DFT results

With rev-vdW-DF2, we obtain for the band of the Ge-H stretch of GeH bonded to three Ge (one mode per cell) at the reacting site before the step O-H* + Hf(NMe2)4 → O-Hf(NMe2)3* + HNMe2 on (2×1)-reconstructed Ge(100) surface with each dimer capped by one OH and one H and all OH on the same side of the row (1.3 nm² cell) a harmonic wavenumber of 1976 cm-1.
Calculations on the band of the Si-H stretch of SiH bonded to three Si (mixed with the Ge-H stretch of GeH3 bonded to Si; 2 modes per cell) at the reacting site before the step GeH3* → GeH* + H2(g) (at two bonded surface atoms (Si-GeH3 and Si-H)) on otherwise H-covered Si(110) (1.3 nm² cell) with rev-vdW-DF2 yield a harmonic wavenumber (intensity-weighted mean) of 2079 cm-1.
Calculations on C on Si's site next to interstitial H in β-Si3N4 (space group P63/m) (charge +1, C1 symmetry, local vibrational mode: the 2nd highest of 5, mainly a stretch of N-C) with PBEsol at r²SCAN's lattice yield a harmonic wavenumber of 1292 cm-1.
With r²SCAN+rVV10, we obtain for the band of the rock of OH2 bonded to Ga (3 modes per cell) on GaN(0001) with OH and H2O coadsorbed in a 3:1 ratio and occupying all top-layer Ga sites (1.0 nm² cell) (remark: the slab has an unscreened polarization field) a harmonic wavenumber (intensity-weighted mean) of 1154 cm-1 and a harmonic wavenumber with D in place of H of 834 cm-1.
With rev-vdW-DF2, we obtain for the band of the skeletal bend at N bonded to two C and Hf (mixed with the torsion of CH3 bonded to N; Hf-N stretch of N bonded to two C and Hf; one mode per cell) at the reacting site after the step O-Hf(C5H5)(NMe2)2* → O-HfH(C5H5)(NMe2)* + MeN=CH2 (earlier: HfCp(NMe2)3 binds at O-H and loses NMe2 as HNMe2) on α-cristobalite SiO2(101) surface with 4.9 single silanol groups per nm² (1.6 nm² cell) (remark: such values missed their lab check in r2SCAN+rVV10; the product may have lower forms) a harmonic wavenumber of 326 cm-1.
Calculations on gaseous InI2⁻ (singlet, anion of: indium diiodide) with ωB97X-D3(BJ) yield a harmonic wavenumber (mode 1 of 3 in ascending order) of 45 cm-1, a harmonic wavenumber (mode 2 of 3 in ascending order) of 143 cm-1 and a harmonic wavenumber (mode 3 of 3 in ascending order) of 152 cm-1.
Calculations on the band of the C-H stretch of CH3 bonded to N (the 2nd highest in wavenumber of 5 such; 4 modes per cell) at the reacting site after the step Hf(NMe2)4 → Hf(NMe2)3* + NMe2* on pristine Ru(0001) slab (1.0 nm² cell) with r²SCAN+rVV10 (remark: such values missed their lab check in r2SCAN+rVV10; the product may have lower forms) yield a harmonic wavenumber (intensity-weighted mean) of 2961 cm-1, an anharmonic wavenumber (Morse estimate) of 2823 cm-1 and a harmonic wavenumber with D in place of H of 2175 cm-1.
Calculations on the band of the in-plane vibration of H bonded to three Co (the lower in wavenumber of 2 such; one mode per cell) at the reacting site after the step EtSH → SEt* + H* (EtSH dissociates at a bond to H) on pristine Co(0001) slab (0.8 nm² cell) with rev-vdW-DF2 (remark: such values missed their lab check in r2SCAN+rVV10; the product may have lower forms) yield a harmonic wavenumber of 877 cm-1.